DFT results

According to r²SCAN, PtNiSi2 (Pmc21, No. 26) (+3.6% uniaxial strain along [010], other dimensions held) (remark: doubtful) has a strain energy E_s of 14.10 meV atom⁻¹.
According to PBEsol, a sheet of Sb (+2% biaxial strain in its plane) has a strain energy E_s of 8.358 meV atom⁻¹ and an avg. in-plane σ_2D (tension > 0) of 1.248 N/m.
According to MACE-MPA-0 (machine-learned potential), Mg2CdZn3O6 (P3m1) (+2% biaxial strain in the (11-20) plane, other dimensions held) has a strain energy E_s of 9.102 meV atom⁻¹ and a direction-averaged in-plane stress σ_ip (positive for tension) of 6.576 GPa.
At the SevenNet-l3i5 (machine-learned potential) level, Fe3Co2Pd5 (C2/m, No. 12) (-0.8% biaxial strain in the (100) plane) shows a strain energy E_s of 1.603 meV atom⁻¹ and a direction-averaged in-plane stress σ_ip (positive for tension) of -2.368 GPa.
According to PET-OMAD-S (machine-learned potential), SrAg2Si2 (I4/mmm, No. 139) (-2% biaxial strain in the (001) plane) has a strain energy E_s of 5.537 meV atom⁻¹ and a direction-averaged in-plane stress σ_ip (positive for tension) of -2.460 GPa.
According to PET-MAD-S 1.6+D3(BJ) (machine-learned potential), demicheleite-(Cl) (bismuth thiochloride) (+3% uniaxial strain along [010]) has a strain energy E_s of 3.801 meV atom⁻¹ and a uniaxial stress (+ tensile, − compressive) of 1.598 GPa.
At the PBE+D3(BJ) level, 2H-gallium monosulfide (+1.5% uniaxial strain along [1-100], other dimensions held) shows a strain energy E_s of 1.405 meV atom⁻¹ and a uniaxial stress (+ tensile, − compressive) of 1.618 GPa.
At the PET-OMAD-S (machine-learned potential) level, HfZrNbN3 (P3m1, No. 156) (+4.5% uniaxial strain along [0001]) shows a strain energy E_s of 15.40 meV atom⁻¹ and a uniaxial stress (+ tensile, − compressive) of 9.190 GPa.
According to PBEsol, Cu2InGaTe4 (I-4, No. 82) (+1.5% uniaxial strain along [001]) has a strain energy E_s of 0.773 meV atom⁻¹ and a uniaxial stress (+ tensile, − compressive) of 0.631 GPa.
According to EAM (force field), Fe2CoPt (Amm2) (+3% uniaxial strain along [001], other dimensions held) has a strain energy E_s of 6.093 meV atom⁻¹ and a uniaxial stress (+ tensile, − compressive) of 5.485 GPa.
According to rev-vdW-DF2, a nanosheet of tungsten(IV) sulfide (+1% biaxial strain in its plane) has a strain energy E_s of 3.016 meV atom⁻¹ and an avg. in-plane σ_2D (tension > 0) of 1.580 N/m.
According to PBE, ordered Zn0.5Cd0.5O (Cm, No. 8) (-2% biaxial strain in the (010) plane) has a strain energy E_s of 4.705 meV atom⁻¹ and a direction-averaged in-plane stress σ_ip (positive for tension) of -2.456 GPa.